Simulation summary

- gas-phase dissociation Mo(O)Me → MoO + CH3: PBE0-D3(BJ)//ωB97X-D3(BJ) (remark: not checked against measurements) D_0 2.80 eV
- Al(acac)(CH3)2 adsorbed on Al/Co-terminated CoAl(110), acac: acetylacetonate: detailed balance with unit sticking on r2SCAN+rVV10//rev-vdW-DF2 (remark: the same calculation in rev-vdW-DF2 missed its lab check on binding energies; the slab's lower magnetic state isn't used) log10 k_des(200 °C) in s⁻¹ -4.5, log10 k_des(300 °C) in s⁻¹ 0.1, log10 k_des(400 °C) in s⁻¹ 3.3
- formation of Hf(OH)3(NH2) and Hf(OH)4 from H2O and Hf(OH)3(NHHf(OH)3) in an aqueous medium, un-ionized molecules at 1 M in pure water, without explicit solvation: r2SCAN-D4/SMD//B3LYP-D4 (remark: checked against only a few measurements) ΔG of reaction (25 °C) -60.3 kJ/mol
- alpha-quartz SiO2 (P3221), Al on Si's site next to B on Si's site, charge -1, spin 1/2, about C1 symmetry, nucleus: O with 1 B at 1.44 Å and 1 Si at 1.60 Å, 2.3 Å from the atom with the most spin: PBEsol on HSE06 geometries (remark: HSE06, which gave the structure, may spread the hole too far) Fermi contact hyperfine coupling a_iso of ¹⁷O -14.1 MHz, ¹⁷O anisotropic HFCC A_aniso (A∥ = A_iso + 2A_aniso) -22.0 MHz, ¹⁷O nuclear quadrupole coupling e²Qq/h -4.97 MHz, N↑ − N↓ in the atom's Voronoi cell 0.135 electrons
- 2H-AlN, tin atom occupying an aluminum lattice site, net charge -1 per defect, number density 1 x 10^20/cm^3, scattering by free charge carriers excluded: r2SCAN + T-matrix and Boltzmann transport (remark: this method missed its lab check on dopants that give free carriers; the defect's scattering is probably a little low) κL (⊥ c, 300 K) 92.8 W/(m·K), lattice thermal conductivity along the c axis at 300 K 98.7 W/(m·K)
- Si(100)-(2×1), with one H on each dimer atom, bis(ethylbenzene)molybdenum adsorbed, 1.18 nm² cell, gas at 10 Pa: transition-state theory on optB88-vdW//r2SCAN+rVV10 (remark: not checked against measurements; a structure isn't fully relaxed; an electron probably moves on adsorption; crowded by its periodic images) log10 of the fractional coverage of physisorbed or chemisorbed intact molecules in equilibrium with the gas at 250 °C, not counting reactions -5.3
- non-crystalline In-Ga oxide of metal composition In:Ga = 1:2, O atom (bonded to 3 Ga; 2.74 Å from the defect) at an O vacancy (charge 0; the missing O was bonded to 2 In and 2 Ga; nearest metals Ga at 1.5 Å, In at 1.9 Å, In at 2.3 Å, Ga at 2.5 Å and Ga at 3.4 Å): r2SCAN (remark: not checked against measurements; a learned potential made the glass; with the core hole its sign may differ) O 1s XPS binding energy shift (initial-state approximation) referenced to the mean of all O sites in the defect-free film 0.26 eV, O 1s binding energy shift in the initial-state approximation, relative to the same atom without the defect 0.28 eV
- Rh(111) with 1.0 Br/nm² on the terrace, etch step *RhBr + *Br → RhBr2(g) (the Rh is an adatom, and takes Br from the terrace), A = 0.99 nm² per surface cell: r2SCAN+rVV10 (remark: r2SCAN+rVV10's magnetism here may be an artefact; the saddle may be that of another motion) Bader charge of the reacting Br atom at the transition state -0.31 e
- sublimation 1/2 Zn2(C7H14NS2)4(s) → ZnC14H28N2S4(g) (C7H14NS2 has SMILES CCCCCCNC(=S)[S-]), molecular solid, P-1, 1 f.u. per primitive cell: r2SCAN+rVV10//rev-vdW-DF2 (remark: the same calculation in rev-vdW-DF2 missed its lab check on differences between like compounds) static sublimation energy without vibrational contributions 227.8 kJ/mol, sublimation enthalpy at 298 K from the static energy with a −2RT correction 222.9 kJ/mol
- cadmoselite (CdSe), interstitial nitrogen atom: G₀W₀@r2SCAN + r2SCAN+rVV10 relaxation energies (remark: a lower state may be missing; spin-orbit coupling matters here, and is left out; a charge may not be stable; not converged with the cell's size; not checked against measurements) charge-state transition level (0/1-) referenced to the VBM 1.70 eV
- Si at the Σ3 (112)[1-10] symmetric tilt grain boundary in fcc Al, substituting for Al, 1.28 solute atoms per nm²: r2SCAN (remark: the solute changed the boundary's structure) nearest-neighbour Si–Al spacing (minimum) 2.64 Å, expansion normal to the boundary relative to the clean boundary -0.23 Å
- Mo(CH3C(CH2)(CH3)N)* → Mo* + CH3C(CH2)(CH3)N* on Mo(111): rev-vdW-DF2 molybdenum-nitrogen distance in the activated complex (bond being broken) 2.99 Å, magnitude of the TS imaginary frequency with the slab atoms held fixed 33 cm^-1, net adsorbate charge at the transition state from Bader analysis -1.37 e, ZPE correction to Ea,fwd -0.04 eV
- aqueous-phase ligand substitution step [Co(H2O)6]²⁺ + C5H5N ⇄ [Co(C5H5N)(H2O)5]²⁺ + H2O, ligand, in any protonation state: pyridine: LC-ωPBE-D3(BJ)/SMD//B3LYP-D4 with no outer waters (remark: the same calculation in ωB97M-V/SMD missed its lab check; the method's mean absolute error on like measurements is 8.8 log units) log10 of the stability constant at 25 °C 3.1
- H2O2-mediated cleavage of the Nb–N bond in aqueous solution (O–O bond preserved, oxidised niobium nitride surface modelled as a NbO(OH)2-NHNbO(OH)2 cluster), 3 added explicit waters, c(etchant) = 1 mol/L, via initial addition of the new group to the metal: ωB97M-V/C-PCM//B3LYP-D4 (remark: this method missed its lab check; no saddle was found, so a constrained structure stands in for it; in ωB97M-V/SMD it lies below a neighboring minimum, so is no barrier from that side; includes the metal's uptake of water; the metal may hold too few waters; forms with a further bridge, which can be much lower, were left out) free energy at 25 °C of the third activated complex (cleavage of the Nb-N bond) with the separated reactants taken as zero -55.2 kJ/mol
- hydroxylated α-Al2O3(0001) with a bridging OH density of 15.3 nm⁻², band of the bend of OH bonded to two Al and Hf (mixed with the symmetric Hf-O stretch of O bonded to two Al and Hf; the 2nd highest in wavenumber of 3 such; 2 modes per cell) at the reacting site after the step O-H* + O-HfCl3* → (O)2HfCl2* + HCl (earlier: HfCl4 binds at O-H and loses Cl as HCl), A_cell = 1.4 nm²: r2SCAN+rVV10 (remark: such values missed their lab check in r2SCAN+rVV10; the product may have lower forms) harmonic vibrational frequency of the band's lowest mode 871 cm^-1, harmonic vibrational frequency of the band's highest mode 881 cm^-1
- gas-phase bond fission of InClBr2 yielding InClBr + Br: B2GP-PLYP-D3(BJ)//ωB97X-D3(BJ) (remark: not checked against measurements) D_0 3.13 eV
- PtF5* -> PtF4* + F* on PtSi(011) with Si termination, in the b < a < c setting: harmonic transition-state theory on optB88-vdW//rev-vdW-DF2 (remark: the same calculation in rev-vdW-DF2 missed its lab check on barriers; the path may rise further; only an estimate, as no saddle converged; further bonds break past the saddle) log10 of the forward rate coefficient in s⁻¹ at 200 °C 12.7, log10 of the forward rate coefficient in s⁻¹ at 300 °C 12.7, log10 of the forward rate coefficient in s⁻¹ at 400 °C 12.7, log10 of the backward rate constant in site⁻¹ s⁻¹ at 300 °C and unit coverages -12.9
- Hf0.5Zr0.5O2:Sc (Pca2₁, 12.5% cation-site substitution, 3.12% of O sites vacant for charge balance), (111) layer strained biaxially by -2%, random alloy modelled by a single Hf14Zr14Sc4O62 SQS, no domain walls, long axis as 1 and polarization direction as 3, fluorite taken as the nonpolar reference: r2SCAN+rVV10 (remark: not checked against measurements; the polar phase is strongly distorted) elastic tensor component C44 63 GPa, elastic tensor component C55 63 GPa, elastic tensor component C66 91 GPa
- conversion of MoNCl* and H* to MoN* and HCl* on the mixed Mo–N termination of β-Mo2N(001): r2SCAN+rVV10//rev-vdW-DF2 (remark: the same calculation in rev-vdW-DF2 missed its lab check; probably too high; only an estimate, as no saddle converged) activation energy relative to the separately adsorbed reactants 4.39 eV
- GaP (F-43m), Frank partial of vacancy type, Burgers vector 1/3⟨111⟩, line along ⟨110⟩, fault plane (111), lowest core structure found, dipole array with cores 17 Å apart: r2SCAN (remark: the same calculation in HSE06 missed its lab check) highest occupied electronic state of the two cores, referenced to the bulk valence band edge (bulk Eg = 1.85 eV) 0.23 eV, lowest unoccupied level relative to the bulk VBM (over both cores, bulk band gap 1.85 eV) 1.30 eV
- trimethylchlorosilane (TMCS) adsorbed on clean Ta(110), adsorbed as the whole molecule, 0.81 per square nanometre: rev-vdW-DF2 (remark: at best metastable, as a reacted form is lower in r2SCAN+rVV10) d_min(Cl_ads-Ta_surf) 2.72 Å
- reaction Ru(Me-amd)2(CO)2* + O* → Ru(Me-amd)(CO)2* + CH3NC(CH3)(O)NCH3* on Ru(10-11), Me-amd: N,N'-dimethylacetamidinate: harmonic transition-state theory on rev-vdW-DF2 (remark: this method missed its lab check on barriers; the saddle is only one stage's, and another may be higher; DFT didn't follow the whole path) lg(kf/s⁻¹) at 200 °C, site-normalised, unit coverages -7.3, lg(kf/s⁻¹) at 300 °C, site-normalised, unit coverages -3.9, lg(kf/s⁻¹) at 400 °C, site-normalised, unit coverages -1.5, log10 of the backward rate constant in site⁻¹ s⁻¹ at 300 °C and unit coverages -3.5
- Si dangling bond (backed by two Si and one O) with P in place of the Si near the interface of HfO2/SiO2 on Si(001), bottom interface Si(001)/SiO2, no. 4, 0.5 Å on the Si side: HSE06 (remark: one site in one model) net spin magnetic moment in charge state 0 0.00 Bohr magnetons, nearest-neighbor distance of the P atom, to O, charge state 0 1.634 Å, intrinsic atomic orbital charge, P atom, q = 0 0.36 e
- amorphous HfO2 with 6.7 OH per nm², reaction BuCCH → C6H9* + H* (by C-H scission; BuCCH = 1-hexyne), 1.19 nm² cell: rev-vdW-DF2//r2SCAN+rVV10 (remark: not checked against measurements; one patch of a glass that a learned potential made) reaction energy to the adsorbed products, relative to the separated reactants -0.10 eV
- the gas-phase reaction WH2Cp2 → WCp2 + H2: a collision-limit estimate on CCSD(T)//PBE0-D3(BJ) with Lindemann falloff (remark: not checked against measurements; the products need a change of spin) log10 of the upper limit to the rate constant in s⁻¹ at 300 °C in 100 Pa of N2 2.0
- ZrN (Fm-3m), cobalt diffusion via vacancies, substituting for N, as a complex with a vacant N site: HSE06 on r2SCAN geometries (remark: not checked against measurements; a hybrid on so coarse a k-mesh is unreliable in a metal; activation energies built on it missed their lab check) Em (3D) 2.85 eV
- GaInZnO4 (R3m), interstitial lithium atom, ordered host, defect in charge state +1: PBEsol minimum principal value of the onsite force-constant tensor Φii of the lithium atom 3.8 eV/Å², middle eigenvalue of the on-site force-constant matrix of Li 4.6 eV/Å², maximum principal value of the onsite force-constant tensor Φii of the lithium atom 5.0 eV/Å²
- one Cu atom filling a single Ta vacancy 0.8 Å beneath the Si-terminated (10-12) facet of TaSi2: rev-vdW-DF2 perpendicular height of copper measured from the outermost atoms of the clean surface -1.01 Å, Δr(Cu) relative to the lattice site 0.22 Å, r(Cu–nearest Si) 2.40 Å, net Bader charge of Cu -0.08 e, largest atomic displacement in the host lattice 0.85 Å
- PH on Si-terminated MnP-type RhSi(011), axes b < a < c: rev-vdW-DF2 (remark: this method missed its lab check) ΔE_form (ref. PH3(g) and H2(g)) -1.01 eV
- non-crystalline Ga-Zn oxide of metal composition Ga:Zn = 1:1, Ga atom (bonded to 5 O at 1.86 to 2.11 Å), melt-quench model no. 1, without defects: HSE06 on r2SCAN geometries (remark: such values missed their lab check; a learned potential made the glass) NQCC C_Q for Ga-71 -11.7 MHz
- SiF3CH3 adsorbate on the Si termination of hexagonal MoSi2(10-11): r2SCAN+rVV10//rev-vdW-DF2 (remark: the same calculation in rev-vdW-DF2 missed its lab check on binding energies) free energy of adsorption with harmonic vibrational contributions at 200 °C and 10 Pa 0.79 eV, free energy of adsorption with harmonic vibrational contributions at 300 °C and 10 Pa 1.01 eV, free energy of adsorption with harmonic vibrational contributions at 400 °C and 10 Pa 1.23 eV
- the reaction Ni(acac)* + H* → Ni* + Hacac* on Si-terminated NiSi2(111), Hacac: acetylacetone (enol), acac: acetylacetonate: rev-vdW-DF2 (remark: this method puts whole depositions too far uphill) ΔEr (each adsorbed species calculated separately) 0.39 eV